Relaxed structures from a DFT study of W on In's site near the interface of amorphous HfO2 on amorphous In3GaZn2O8

They can include metastable forms and reference structures, such as a clean host or a free molecule. Learned potentials proposed many of the starting structures, and made any amorphous part.

A periodic cell (Ga20Hf80In59O320WZn40, charge +1), relaxed in HSE06:
520
Lattice="11 11 0 -11 11 0 0 0 26.6804" pbc="T T T"
O -4.948 8.366 0.028
In 1.75 9.122 0.234
O 4.304 5.689 0.286
In 1.701 20.248 0.268
O 4.274 16.79 0.376
O 4.997 11.017 0.509
O -5.942 11.042 0.592
O 3.503 8.193 0.669
Ga 0.766 4.079 0.771
O -7.563 8.263 0.752
W -1.341 12.777 0.759
Ga 0.856 14.998 0.808
O -0.643 5.295 0.855
O -0.412 16.365 0.919
In -1.38 1.785 0.954
O 0.406 7.638 1.068
Zn 4.991 12.86 1.102
O 0.393 18.771 1.121
Zn -5.914 12.918 1.207
Zn 6.898 7.349 1.368
O 7.443 9.619 1.44
O -4.052 16.32 1.383
O -4.015 5.234 1.48
Zn -4.159 7.262 1.466
O -3.357 9.932 1.479
O 0.528 13.294 1.518
O -2.14 18.291 1.509
O -2.212 7.354 1.569
O -2.072 14.169 1.565
In -1.306 9.342 1.773
O 0.748 10.041 1.818
In -1.392 20.349 1.781
O 0.564 2.579 1.927
In 4.902 9.444 1.887
In -9.134 11.927 1.947
O 0.677 21.186 1.908
O 1.866 5.072 2.002
In -6.204 9.486 1.959
In 1.89 11.807 1.992
In 3.642 6.481 2.055
O 1.862 15.9 2.144
O -1.399 11.627 2.164
In -2.153 16.208 2.219
In 3.612 17.446 2.185
Zn 7.219 11.363 2.289
In -2.12 5.259 2.386
O 3.491 13.119 2.439
Ga 0.664 17.389 2.361
Ga 0.768 6.523 2.504
O 9.234 11.366 2.477
O -7.483 13.128 2.465
Zn 5.859 15.061 2.475
Zn -3.792 11.409 2.616
O 6.36 13.2 2.56
O -4.605 13.254 2.68
Zn -4.897 15.195 2.708
O -1.863 3.182 2.799
O -5.664 7.578 2.784
O 5.374 7.563 2.751
O 3.227 10.321 2.846
O -7.936 10.376 2.932
Zn 2.996 3.801 3.278
O 2.164 7.44 3.269
O 2.025 18.267 3.282
O 4.544 5.036 3.474
O 5.846 10.561 3.548
Zn 2.944 14.688 3.457
O 4.532 15.96 3.506
O -5.339 10.604 3.599
O -0.652 16.94 3.623
O -0.543 6.05 3.665
In 1.521 20.198 3.702
In 1.6 9.367 3.818
Zn 4.311 11.772 3.761
O -0.83 9.213 3.867
Zn -6.852 11.809 3.869
O -0.735 20.077 3.903
In -0.018 3.315 4.007
Zn 7.729 13.402 3.97
O -3.241 15.607 4.008
O 1.108 11.56 4.152
Zn -3.386 13.549 4.22
O 0.659 1.265 4.314
O -3.124 5.641 4.255
In -0.233 14.601 4.353
In 9.947 11.107 4.52
In -0.936 11.309 4.463
O -2.966 11.611 4.538
In -5.248 6.552 4.696
In 5.592 6.575 4.658
In -1.805 7.479 4.659
O 1.825 3.964 4.777
O 7.36 7.876 4.789
In -1.622 18.387 4.777
O -3.779 8.09 4.9
O 8.007 11.627 4.928
O 1.836 14.714 5.069
In 6.7 9.784 5.304
In -4.376 9.95 5.342
O 3.664 12.357 5.43
O -7.555 12.289 5.54
O -1.186 3.682 5.655
O 7.091 14.078 5.689
O 3.809 17.855 5.697
Ga -2.904 4.655 5.848
O 3.828 6.849 5.804
O 1.806 20.186 5.755
O 1.864 9.073 5.865
O -1.15 15.523 5.973
In 1.679 12.367 6.12
O -3.826 13.962 6.089
Ga -2.993 15.645 6.075
In 2.578 5.197 6.256
O 4.778 9.643 6.318
In -9.506 12.142 6.277
In 2.667 16.203 6.338
O -4.615 16.567 6.268
O -4.7 5.477 6.38
O -6.276 9.648 6.352
O -1.136 8.011 6.54
Ga -7.67 8.416 6.547
O 10.636 11.004 6.543
O -0.25 11.225 6.49
Ga 3.393 8.416 6.654
O -1.124 18.869 6.678
Ga 4.337 11.383 6.848
Zn 0.275 9.279 6.934
Ga -6.818 11.313 6.94
In 7.651 12.382 6.918
Zn 5.55 14.562 6.933
Zn -5.562 14.398 7.005
Zn 0.32 20.152 7.042
O -3.48 10.354 7.149
O 7.447 10.309 7.175
O -2.181 5.35 7.424
In -3.416 12.374 7.414
O 5.618 12.542 7.437
O 3.857 4.261 7.527
O 1.01 5.516 7.504
O -5.522 12.445 7.478
O 3.875 15.195 7.599
O 1.115 16.591 7.589
In -0.454 3.981 7.683
O 2.771 11.354 7.782
O 0.83 2.267 7.932
Ga -1.862 7.09 7.912
O -8.349 11.247 7.911
O 0.95 13.355 7.906
In -0.31 15.092 7.858
O -2.55 16.309 7.923
O -1.942 2.289 8.081
Ga -1.942 18.061 8.085
Zn -4.591 6.048 8.193
O -1.818 13.402 8.192
Zn -4.59 17 8.154
O 2.84 19.115 8.295
O 3.031 8.098 8.474
In 10.303 11.576 8.598
In -0.499 11.665 8.556
O -3.466 7.585 8.728
O 7.459 7.673 8.792
O 0.571 9.786 8.84
O 6.377 15.081 8.848
O -4.735 14.898 8.866
O 0.484 20.772 8.903
Zn 1.387 6.682 9.022
In -3.937 9.678 9.104
In 7.028 9.763 9.126
Zn 1.51 17.786 9.078
O -0.626 7.037 9.269
O -0.601 18.061 9.344
In 2.675 9.975 9.439
Zn 5.432 12.347 9.438
Zn -8.934 12.931 9.408
Zn 2.185 13.083 9.388
Zn -5.64 12.255 9.518
In 4.307 4.404 9.619
In -8.364 9.796 9.56
O -6.065 10.315 9.59
O 4.947 10.424 9.591
O -3.745 11.956 9.572
In 4.37 15.502 9.628
O -1.872 10.035 9.698
In -2.884 14.665 9.693
In -2.956 3.331 9.771
O -0.969 4.245 9.792
O 5.345 6.322 9.765
O 9.056 10.066 9.768
O 7.295 12.163 9.754
O -5.688 6.437 9.864
O -7.065 13.407 9.904
O 4.036 13.499 9.945
O -0.82 15.337 9.889
O 2.681 5.652 10.222
Ga -0.456 8.815 10.254
O 2.708 16.687 10.314
Ga -0.494 19.843 10.306
O -0.562 1.235 10.539
O -0.501 12.224 10.52
In 3.776 7.368 10.61
O 1.269 7.918 10.721
O 2.331 11.543 10.714
Ga -1.196 5.926 10.787
O -8.708 11.445 10.772
O 1.303 19.041 10.758
Ga -1.146 17.006 10.873
In -3.956 7.081 11.014
In 6.992 7.112 11.005
O 1.648 2.99 11.202
O -2.974 5.286 11.189
In -7.172 7.202 11.184
O -4.346 9.092 11.161
O 6.579 9.113 11.154
In -2.425 11.607 11.16
O 1.678 14.023 11.21
O -2.952 16.339 11.169
O -1.823 7.689 11.337
In 8.558 11.589 11.301
O -1.855 18.723 11.372
O 3.498 9.149 11.526
In -0.383 3.063 11.631
O -7.45 9.147 11.621
Ga -5.847 10.117 11.555
Ga 5.102 10.145 11.586
O -2.508 13.74 11.609
In -0.364 14.049 11.609
O -2.491 2.715 11.779
Zn -10.25 11.398 11.89
Zn 0.81 11.403 11.882
In -7.465 12.922 11.953
In 3.581 12.962 11.966
O 4.052 4.074 12.066
In 2.052 4.83 12.096
O -0.129 9.704 12.073
O -0.2 20.708 12.131
O -0.113 5.245 12.158
O -5.578 11.893 12.17
O 5.412 11.902 12.245
O 4.075 15.096 12.154
In 2.062 15.821 12.164
O -0.099 16.28 12.231
O 5.285 6.815 12.439
O -5.551 6.77 12.581
In 1.364 8.305 12.774
In 1.335 19.349 12.825
Zn -2.907 4.25 12.929
Zn -2.936 15.19 12.872
O 8.044 10.691 13.049
O -2.896 10.777 12.97
In -1.837 8.849 13.082
O -0.184 12.556 13.15
In -1.878 19.815 13.149
O -0.202 1.524 13.182
Ga 4.982 5.159 13.19
O 2.622 17.625 13.216
Ga 5.022 16.12 13.309
O 2.285 6.48 13.42
O 2.583 11.996 13.543
O -8.394 12.001 13.58
O -5.773 9.885 13.671
O 5.17 9.868 13.657
O -4.604 15.146 13.729
O 6.435 15.108 13.823
O 1.23 3.909 13.941
O -0.307 7.552 13.893
Zn 5.81 8.038 13.928
O -0.3 18.518 13.898
Zn -5.096 8.081 14.01
O 1.241 14.944 13.979
O 7.681 7.711 14.052
O -3.236 7.828 14.124
Hf -4.611 11.437 14.189
Hf 6.354 11.418 14.224
O -1.722 4.644 14.406
Hf 0.081 5.649 14.378
Zn -7.607 10.378 14.352
Zn 3.359 10.375 14.355
O -1.794 15.578 14.391
Hf -0.025 16.597 14.397
Hf 1.185 2.048 14.695
O -8.756 8.787 14.693
O 2.244 8.771 14.68
Zn -1.21 11.74 14.678
Hf 1.189 13.041 14.703
Zn 9.79 11.745 14.751
O 4.34 5.322 14.945
O -5.785 12.941 15.042
O 4.351 16.324 15.036
O 5.225 12.944 15.101
Hf 3.113 6.974 15.369
O -10.509 10.952 15.407
O 0.495 10.967 15.379
O -2.911 11.416 15.376
O 8.067 11.456 15.408
Hf 3.154 18.01 15.369
Zn -2.739 17.723 15.548
Zn -2.654 6.769 15.565
O -0.555 2.445 15.7
O -6.098 8.015 15.681
O 4.886 7.973 15.657
O -0.557 13.438 15.663
Hf -5.179 14.918 15.705
Hf 5.858 14.909 15.791
O 1.493 16.933 15.831
O 1.527 5.845 15.941
O -5.121 10.8 16.181
O 5.837 10.761 16.17
O -8.526 13.407 16.228
O 2.477 13.398 16.226
O -1.01 16.959 16.244
O -0.951 5.995 16.26
O -7.867 10.743 16.306
O 3.108 10.749 16.3
O -3.514 13.8 16.324
Hf -1.721 3.92 16.413
O -3.997 5.47 16.371
O 7.515 13.827 16.395
Hf -1.755 14.864 16.418
O -4.044 16.443 16.37
Hf -9.616 9.748 16.679
Hf 1.368 9.75 16.666
Hf 4.35 12.229 16.849
Hf -6.647 12.253 16.82
O 7.642 7.946 17.045
O -3.359 7.955 17.08
Hf 5.806 8.931 17.182
Hf -5.183 8.965 17.216
O 2.49 7.851 17.299
Hf -3.22 11.927 17.295
Hf 7.794 11.938 17.335
O -6.284 14.41 17.307
O 4.679 14.4 17.347
O 2.504 18.84 17.287
O -0.201 8.317 17.395
O -0.195 19.3 17.377
O 0.109 4.117 17.624
O 0.15 15.13 17.58
Hf 0.649 17.431 17.641
Hf 0.64 6.444 17.691
O -1.534 10.7 17.663
O 9.478 10.695 17.671
Hf 1.979 3.329 17.908
Hf 2.028 14.331 17.909
O -2.363 4.671 18.214
O -1.753 13.1 18.211
O -2.365 15.661 18.195
O -1.772 2.069 18.295
Hf -3.908 6.04 18.344
Hf -1.959 8.828 18.349
O -5.065 12.284 18.302
O 5.947 12.278 18.326
Hf -3.921 17.023 18.336
Hf -1.959 19.82 18.329
O -5.683 7.412 18.434
O 5.305 7.385 18.414
O 4.499 9.89 18.523
O 7.221 10.029 18.513
O -3.774 10.052 18.538
O -9.702 10.679 18.486
O 1.287 10.69 18.471
O -6.492 9.91 18.554
O 2.177 5.169 18.744
O -7.635 12.929 18.669
O 3.367 12.901 18.683
O 2.189 16.195 18.712
O 0.89 2.134 19.131
O 0.9 13.154 19.115
Hf -0.519 0.567 19.245
Hf -0.512 11.582 19.213
O 5.982 15.824 19.319
Hf -0.972 3.677 19.444
Hf 3.607 8.144 19.364
Hf -7.37 8.164 19.399
Hf -5.766 14.008 19.41
Hf 5.248 14.009 19.45
Hf -0.935 14.69 19.402
O -5.003 15.817 19.352
O -0.327 5.876 19.528
O -2.651 7.205 19.516
O -0.301 16.895 19.494
O -2.651 18.194 19.474
O 1.481 7.713 19.744
O 1.52 18.738 19.759
O -0.984 9.511 19.999
Hf -5.093 10.727 20.045
Hf 5.891 10.689 20.026
O -0.973 20.483 19.995
Hf -8.502 11.687 20.068
Hf 2.497 11.684 20.088
O -4.172 13.409 20.455
O 6.822 13.454 20.526
Hf 1.52 5.773 20.647
Hf 1.54 16.794 20.628
O -1.174 1.94 20.728
O -2.309 4.506 20.734
O 3.616 6.576 20.654
O 2.707 9.711 20.723
O -6.496 12.039 20.724
O 4.513 12.033 20.73
O -1.17 12.961 20.668
O -2.279 15.523 20.687
O 3.634 17.571 20.658
O -8.268 9.732 20.756
O 5.069 9.031 20.906
O -5.912 9.056 20.936
O 0.471 3.991 21.046
O -10.355 11.193 21.006
O 0.634 11.198 21.001
O 0.482 15.007 21.026
O -6.691 14.682 21.134
Hf -1.68 17.362 21.109
Hf -1.71 6.339 21.15
Hf 0.706 9.077 21.173
O 4.295 14.693 21.155
Hf 0.725 20.088 21.191
O -3.69 10.645 21.44
O 7.322 10.63 21.381
O -8.7 12.926 21.716
O 2.296 12.933 21.719
O 0.096 6.976 21.893
Hf -3.51 14.494 21.904
O 0.127 17.995 21.876
Hf 7.489 14.482 22.019
Hf 0.317 2.149 22.084
O -2.973 7.592 22.138
Hf 0.307 13.162 22.061
O -2.955 18.602 22.079
Hf 4.399 5.487 22.204
Hf 4.384 16.496 22.227
O -4.609 5.19 22.428
O -4.578 16.195 22.372
O 2.263 5.617 22.53
O 2.264 16.632 22.533
Hf 3.895 9.121 22.584
Hf -7.066 9.164 22.623
Hf -6.866 13.153 22.638
Hf -2.821 9.502 22.699
Hf 8.212 9.506 22.652
Hf 4.147 13.149 22.654
O 1.953 8.548 22.805
O -0.796 9.39 22.798
O 1.991 19.583 22.84
O -0.771 20.393 22.791
O -2.108 16.37 23.019
O -2.17 5.327 23.088
O 4.168 11.027 23.114
O -6.753 11.062 23.173
O -4.794 13.325 23.171
O -2.078 13.604 23.171
O -2.113 2.591 23.293
O 4.793 7.343 23.256
O -6.187 7.377 23.283
O 6.184 13.344 23.267
O -6.939 15.041 23.619
O 4.043 15.057 23.648
O 0.599 0.669 23.727
O 0.603 11.666 23.741
O 0.415 3.24 23.829
Hf -3.769 6.559 23.812
Hf 1.338 6.847 23.811
O 0.431 14.24 23.803
Hf -3.712 17.553 23.786
Hf 1.369 17.877 23.804
O -3.764 8.629 24.32
O 7.293 8.608 24.258
O -2.374 10.884 24.264
O 8.614 10.883 24.252
Hf -3.448 12.722 24.518
Hf -1.287 15.241 24.486
Hf -1.304 4.185 24.566
O 3.211 12.834 24.576
O -7.79 12.867 24.592
Hf -0.457 10.204 24.651
Hf 7.526 12.668 24.669
Hf -0.483 21.232 24.677
O 3.764 9.161 24.821
O -0.089 5.892 24.893
O -7.182 9.245 24.9
O 6.129 11.159 24.929
O -0.028 16.894 24.886
O 2.8 6.277 25.023
O -4.8 11.247 25.045
O -5.198 16.796 25.001
O 2.839 17.359 25.041
O -5.266 5.825 25.079
O 0.603 8.482 25.213
Hf 4.103 11.082 25.248
O 0.601 19.493 25.24
Hf 1.151 1.887 25.273
Hf -6.837 11.175 25.319
Hf 1.197 12.896 25.26
O -3.044 14.538 25.299
O -2.517 17.203 25.437
O -2.993 3.471 25.489
O -2.628 6.199 25.487
Hf 4.496 7.331 25.546
Hf 3.806 4.255 25.591
Hf -6.514 7.421 25.648
Hf 3.846 15.37 25.607
Hf 7.305 9.861 26.043
Hf -3.679 9.872 26.106
O -0.496 14.065 26.126
O -0.14 0.523 26.205
O -0.432 3.057 26.2
O -1.685 9.114 26.187
O -0.254 11.604 26.187
O 2.109 14.589 26.22
O -1.691 20.115 26.193
O 2.107 3.509 26.312
Zn -4.24 4.652 26.334
Zn -4.315 15.579 26.317
Hf -0.943 18.105 26.32
Hf -1.007 7.045 26.361
O 2.308 11.218 26.407
O -5.766 14.098 26.377
O -8.61 11.295 26.524
O -2.8 12.107 26.548
O 5.224 14.216 26.459
O 6.019 8.304 26.553
O 7.942 11.927 26.629
